## 3C-SiC (F-43m) with N on 1.56% of the C sites (7.6×10²⁰ cm⁻³), periodic array of neutral dopants, at the undoped r2SCAN lattice, no spin-orbit coupling
LAK on r2SCAN geometries results
remark: the same calculation in HSE06 missed its lab check
EF relative to the VB edge: 2.503 eV
electron conductivity effective mass: 0.350 m_0
Drude plasma frequency: 1.72 eV

## interstitial H in amorphous In-Ga oxide (In:Ga = 1:1), 180-atom sample no. 8
HISS results
remark: a learned potential made the glass; not checked against measurements
+1/-1 charge-state transition level measured downward from the CBM (each charge at its preferred site, non-hydride configurations excluded at -1): -0.78 eV
Ec − E(+1/-1), lowest-energy site for each charge state: -0.70 eV

## amorphous HfO₂ with 6.7×10¹⁴ OH/cm², reaction O-H* + Hf(OtBu)4 → O-Hf(OtBu)3* + tBuOH (Hf(OtBu)4 = tetrakis(tert-butoxo)hafnium) at a full inhibitor layer of ethanol (bound by EtOH + OH* → C2H5O* + H2O; 5.9 per nm²), 1.19 nm² cell, gas at 10 Pa
transition-state theory on rev-vdW-DF2//r2SCAN+rVV10 results
remark: not checked against measurements; a lower path may exist; crowded by its periodic images; from a constrained structure, not a true saddle; one patch of a glass that a learned potential made; with estimated vibrations
decadic logarithm of the rate coefficient in s⁻¹ for reaction out of the adsorbed state at 250 °C: -47.9

## gas-phase dissociation Ir(hfac)(C2H4)⁻ → Ir(hfac)⁻ + C2H4, hfac: hexafluoroacetylacetonato
ωB97M-V//ωB97X-D3(BJ) results
remark: not checked against measurements; spin-contaminated
fragmentation energy at 0 K: 2.64 eV

## monoclinic Ga₂O₃, Ge-for-Ga substitution complexed with a Ga vacancy, charge -1, spin 1/2, on the Ga site with 4 O at a mean 1.84 Å and the Ga site with 4 O at a mean 1.84 Å, about Cs symmetry, nucleus: O with 3 Ga at 2.01 to 2.07 Å, with the most spin
HSE06 results
remark: this charge is never the stable one
¹⁷O HFC principal value Aii (lowest in magnitude): 77.5 MHz
intermediate-magnitude principal value of the ¹⁷O hyperfine tensor: 78.0 MHz
oxygen-17 hyperfine interaction tensor eigenvalue farthest from zero: -306 MHz
core-polarization contribution to the ¹⁷O isotropic hyperfine coupling constant: 110 MHz

## surface decomposition of CH₃C(CH)C(CH₂)CH₂* to CH₃C(C)C(CH₂)CH₂* + H* on the Al termination of RuAl(100)
RPBE//rev-vdW-DF2 results
Ea from the adsorbed reactant: 1.81 eV

## gaseous VS⁺, triplet, cation of: vanadium monosulfide
ωB97X-D3(BJ) results
ZPE correction: 0.035 eV
vibrational wavenumber in the harmonic approximation: 561 cm^-1

## gas-phase dissociative electron attachment e⁻ + Ga(CH2tBu)Cl2 → GaCl2⁻ + CH2tBu
ωB97M-V//ωB97X-D3(BJ) results
remark: not checked against measurements
thermochemical onset at 0 K: 0.05 eV

## wurtzite AlN with Li on 16.7% of the cation sites and Ta on 16.7% of the cation sites, stress-free, one quasi-random Al32Li8Ta8N48 cell
HSE06 results
ε⊥^S (static, E ⊥ c): 10.09
static dielectric tensor component ε33 at fixed strain: 22.06

## Cu vacancy on Al-terminated C2/m CuAl(11-1), top atoms shifted to the lowest form found in the cut's own cell, cell with β = 125°
RPBE results
remark: not checked against measurements; another, rearranged cut of this plane is lower; this form of the face wouldn't be stable in equilibrium
E_f,eff (300 °C, stoichiometric bulk reference): -0.12 eV

## reaction iPr-dad* → CH3CH(CH2)NCHCHNCH(CH3)CH3* + H* on Ni-terminated δ-Ni2Si(100) (axes b < a < c), iPr-dad: 1,4-diisopropyl-1,4-diazabutadiene
optB88-vdW//rev-vdW-DF2 results
remark: the same calculation in rev-vdW-DF2 missed its lab check
Ea from the adsorbed reactant: 1.15 eV
saddle-point energy with respect to the gaseous reactant: -1.48 eV

## the gas-phase ligand exchange MoF6 + AlCl3 → MoClF5 + AlCl2F
PBE0-D3(BJ)//ωB97X-D3(BJ) results
remark: not checked against measurements
enthalpy of the singlet transition state for step 2 of 2 relative to the separated reactants at 298 K: -2.2 kJ/mol

## amorphous SiO₂ with 4.1×10¹⁴ OH/cm², reaction O-[C8H11O2Si]* + Hf(NMe2)4 → O-Hf(NMe2)3* + [C8H11O2Si]NMe2 (Hf(NMe2)4 = tetrakis(dimethylamido)hafnium) at a full inhibitor layer of trimethoxy(phenyl)silane (bound by SiPh(OMe)3 + H* → SiC8H11O2* + CH4O; 2.1 per nm²), less one molecule per cell,, 1.45 nm² cell
HSE06-D3(BJ)//r2SCAN+rVV10 results
remark: not checked against measurements; one patch of a glass that a learned potential made; the reference layer relaxed to a lower form; the slab has a lower form
reaction energy from the separated reactants to the adsorbed products: -0.34 eV
ΔE, separated reactants → separated products: -0.21 eV

## Fm3̄m GaN with oxygen on 6.25% of its anion sites and charge-compensating vacancies on 2.08% of its cation sites, stress-free, Ga47N45O3 cell
LDA results
remark: the same calculation in r2SCAN+rVV10 missed its lab check
energy difference from the wurtzite phase, E − E_wurtzite: 817.1 meV per formula unit

## single Ni atom on Se-deficient freestanding monolayer 1T-HfSe₂, one Se atom removed from the top surface
r2SCAN+rVV10 results
remark: this method missed its lab check
E_bind at the most favourable binding site, free-atom reference, positive when bound: 4.63 eV
ETS − E_free atom for penetration through the sheet: -3.34 eV
energy at the most stable site relative to bulk Ni: 0.22 eV
E_f of the penetration transition state (μ_Ni = bulk Ni): 1.51 eV
most favorable site energy, adatom on the perfect sheet as reference: -0.62 eV
energy at the top of the pass-through path measured from the adatom state on the pristine monolayer: 0.66 eV

## O⁺ fragment ion production via e⁻ + VO₂Cl → VOCl + O⁺ + 2e⁻ in the gas phase
ωB97M-V//ωB97X-D3(BJ) results
remark: not checked against measurements; unsure, as CCSD(T) disagrees
thermochemical onset at 0 K: 18.73 eV